{"formula": "Li5GaN2Te", "sg": "P4/mmm", "case": "Sb substituting for Te, 1 in 4", "xc": "rSCAN", "maximum local spin moment [μB]": 0.205}
{"formula": "As1 Ga3 N1 P1", "sg": "P3m1, No. 156", "case": "S_P defect, sublattice concentration 1/4", "xc": "AM05", "N(E) within ~0.4 eV of E_F [states/eV per atom]": 0.083}